Within r2SCAN+rVV10, polar orthorhombic (Pca21) Hf₀.₅Zr₀.₅O₂ with In on 12.5% of the cation sites and compensating vacancies on 3.12% of the O sites (unstressed, one Hf₁₄Zr₁₄In₄O₆₂ SQS, uniform polarization inversion, polar → tetragonal → reversed polar) (remark: not checked against measurements; the tetragonal structure is distorted) is found to have an energy barrier for polarization reversal of 30.1 meV per formula unit, an end-point energy difference of the switching path (final minus initial) at fixed dopant arrangement of 9.1 meV per formula unit and a c-axis spontaneous polarization, half the polarization change on switching of 42.4 μC cm⁻².
Within DFT-r2SCAN, (Mg, Si)-codoped w-GaN with Mg on 4.17% and Si on 4.17% of cation sites (zero stress, one Ga₄₄Mg₂Si₂N₄₈ SQS supercell, best unconstrained minimum-energy path found for switching 48 f.u.) (remark: not checked against measurements) is found to have an energy barrier for polarization reversal of 113.2 meV per formula unit.